Simulation summary

Eu2Co3RuSi4 (europium cobalt ruthenium silicide) (C222)
functional: DFT-PBEsol
enthalpy of mixing ΔH_mix from the I4/mmm end members EuRu2Si2 and EuCo2Si2: 0.536 meV atom⁻¹
Poisson's ratio νH in the Hill approximation: 0.226
longitudinal acoustic velocity (polycrystalline average): 5.668 km s⁻¹
S-wave velocity of the polycrystalline material: 3.372 km s⁻¹
Debye temperature (elastic): 447.4 K